Computed values

Calculations on Na-substituted perovskite KTaO3 (6 Na on K sites per 8 formula units) (one quasi-random cell, stress-free, space group P42mc, pseudocubic axes a ≤ b ≤ c) with PBEsol on r2SCAN+rVV10 geometries (remark: not checked against measurements) yield a mean Born effective charge Z*aa of Na of 1.10 e, a mean Born effective charge Z*bb of Na of 1.11 e, an average Born effective charge of Na along the c axis of 1.11 e, a mean Born effective charge Z*aa of K of 1.14 e, a mean Born effective charge Z*bb of K of 1.11 e and an average Born effective charge of K along the c axis of 1.11 e.